Calculated properties

Calculations on an O atom (bonded to 2 In and 1 Ga; 2.98 Å from the defect) at interstitial H (charge -1; as H on metal; nearest metals In at 1.9 Å, In at 1.9 Å, Ga at 2.3 Å, In at 3.2 Å and Ga at 3.3 Å) in amorphous InGaO_x (In/Ga = 2/1) with r²SCAN (remark: such values missed their lab check; a learned potential made the glass; usually not the lowest form at this charge) yield a quadrupole coupling C_Q of ¹⁷O of 4.87 MHz and a field-gradient asymmetry η of 0.50.
With HSE06 on r2SCAN geometries, we obtain for an O atom (bonded to 2 Ga and 2 Zn; to 1 Ga and 2 Zn without the defect; 2.87 Å from the defect) at an O vacancy with one H 2.9 Å away (charge -1; as H on metal; the missing O was bonded to 2 In and 2 Ga; the metals nearest to the vacant site are Zn at 0.9 Å, In at 2.2 Å, In at 2.4 Å, Ga at 2.6 Å and Zn at 3.4 Å) in amorphous In-Ga-Zn oxide (In:Ga:Zn = 2:3:1) (remark: such values missed their lab check; a learned potential made the glass; metals trap two of the electrons, and in HSE06 such forms are almost never as stable as charge +1) a quadrupole coupling C_Q of ¹⁷O of -3.74 MHz.
Calculations on an O atom (bonded to 1 In and 2 Ga; 2.64 Å from the defect) at an O vacancy (charge 0; the missing O was bonded to 1 In and 2 Ga; nearest metals In at 1.8 Å, Ga at 1.8 Å, Ga at 3.0 Å, Ga at 3.1 Å and Ga at 3.5 Å) in amorphous InGaO_x (In/Ga = 1/5) with LAK on r2SCAN geometries (remark: such values missed their lab check; a learned potential made the glass) yield a quadrupole coupling C_Q of ¹⁷O of 5.96 MHz.
Calculations on an O atom (bonded to 3 Ga; 2.34 Å from the defect) at interstitial H (charge +1; as a hydroxyl; nearest metals Zn at 2.4 Å, Zn at 2.5 Å, Ga at 2.6 Å, Zn at 2.7 Å and Ga at 3.0 Å) in amorphous GaZnO_x (Ga/Zn = 2/1) with LAK on r2SCAN geometries (remark: such values missed their lab check; a learned potential made the glass; includes a lasting rearrangement of the glass) yield a quadrupole coupling C_Q of ¹⁷O of 5.88 MHz.